First-principles data

Cs5AgAs2 (space group No. 166) was studied in DFT-PBEsol, where its computed band gap Eg equals 0.79 eV.
Within DFT-PBEsol, Mn2Fe3Co2 (space group No. 107) (remark: doubtful) is found to have a density of states within about 0.2 eV of the Fermi energy of 1.199 states/eV per atom, a near-EF spin polarization of -25.17 % and a maximum local spin moment of 2.254 Bohr magnetons.
Within EAM (force field), TaAg5 (space group C2/m) (remark: without LO-TO splitting) is found to have a highest Γ-point phonon frequency of 168 cm^-1.
Ti4BC (space group Imma) (at 8 GPa) was studied in DFT-PBEsol, where its density of states within about 0.4 eV of the Fermi energy equals 0.680 states/eV per atom.
Ti6RuRh (space group No. 139) (using the Zr6RuRh cell parameters) was studied in r²SCAN+SOC, where its density of states within about 0.2 eV of the Fermi energy equals 1.471 states/eV per atom.
Within SevenNet-l3i5 (machine-learned potential), CrPd12Sn3 (space group No. 123) is found to have a V/N of 16.2 A^3/atom.
When UIr2 (Fd-3m) is measured, the band gap is 0 eV (a metal, no gap). Within PBEsol+SOC, UIr2 (space group Fd-3m) (remark: doubtful) is found to have a computed band gap Eg of 0.00 eV.
Pt2Ni3 (space group No. 139) was studied in EAM (force field), where its bulk elastic modulus equals 197 GPa.
Within optB88-vdW, anatase-type ZrO2 (space group I41/amd) (remark: doubtful) is found to have a reciprocal of the direction-averaged inverse hole effective mass of 1.869 m_0.
NbGaF3 (space group Pm-3m) was studied in DFT-PBEsol, where its V/N equals 14.8 A^3/atom.
ZrTa3C4 (space group No. 12) (+0.8% [100] uniaxial strain) was studied in DFT (r2SCAN), where its distance from Zr to its farthest first-shell neighbor equals 2.312 angstrom and its mean transverse normal strain equals -0.196 %.
Within optPBE-vdW, Ti2FePt9 (space group No. 123) (remark: not the ground state; doubtful: it includes the strain energy of another functional's geometry) is found to have an enthalpy of formation of -0.62 eV atom⁻¹.